KScBi2O6 (R3, No. 146), ordered R3 structure with 38% unlike-atom pairs
functional: SevenNet-l3i5 (machine-learned potential)
energy difference ΔE with respect to the R3 arrangement having 100% dissimilar-atom pairs: 2.553 meV atom⁻¹

NaLiTa2O6 (R3, No. 146), ordered R3 structure with 23% unlike-atom pairs
functional: SevenNet-l3i5+D3(BJ) (machine-learned potential)
energy difference ΔE with respect to the R3 arrangement having 100% dissimilar-atom pairs: 185.8 meV atom⁻¹

NaLu2NbO6 (R3, No. 146), ordered R3 structure with 12% unlike-atom pairs
functional: HSE06
energy difference ΔE with respect to the R3 arrangement having 100% dissimilar-atom pairs: 142.7 meV atom⁻¹